First-principles data

crystal  space group  functional  formation energy [eV per atom]
ordered Sn0.5Ge0.5O2  P-3m1, #164  r²SCAN+rVV10  -1.64